First-principles data

| Formula | Symmetry | System | observed | Method | Theoretical minimum vertical band gap [eV] |
|---|---|---|---|---|---|
| Al8AsP3Sb4 | R3m | at 1.5 GPa | - | DFT (PBE) | 0.403 |
| Ba2 O6 Sn1 Ti1 | P4/mmm | - | - | DFT-LDA | 2.913 |
| Ba1 Ca1 O6 Sn1 Ti1 | I-4 | cell parameters taken from SrCaTiSnO6 | - | DFT (PBE) | 2.961 |
| Al1 In1 O3 | R32 | uniaxial strain ε = +1.5% along [1-100] | - | HSE06@PBE | 4.404 |
| WMoSTe3 | Imm2 | -1% biaxial strain in the (010) plane | - | DFT-LDA | 0.549 |
| Hf1 O4 Zr1 | Pc | uniaxial ε_[010] = +2.4%, ε⊥ = 0 | - | SCAN | 4.720 |
| CuAu-ordered Ga2PAs | P-4m2 | +1% biaxial strain in the (001) plane, other dimensions held | GaP0.5As0.5 (alloy, F-43m): smallest direct gap 2.04 eV (polycrystal, 1e+17 carriers per cm³, 300 K, electroreflectance) | PBE+SOC | 0.649 |
| SrCaO2 | Pnma | - | - | r2SCAN meta-GGA | 3.656 |